Computed values

compound  case  functional  remark  result
orthorhombic Sb2Se3  Er_Sb, Wyckoff 4c, CN = 6 (Se), d_avg = 2.95 Å  DD-RSH-CAM  the carriers may be the host's own; a charge may not be stable; 4f levels left out  transition level above valence band (+2/0) 0.28 eV; transition level below conduction band (+2/0) 1.12 eV; transition level above valence band (0/-2) 1.32 eV; transition level below conduction band (0/-2) 0.08 eV
Ta_W point defect in 1L Janus WSSe (2H), free-standing  -  r2SCAN+rVV10  such values missed their lab check  transition level above valence band (0/-1) 0.51 eV; transition level below conduction band (0/-1) 1.34 eV; transition level relative to the vacuum level (0/-1) -5.15 eV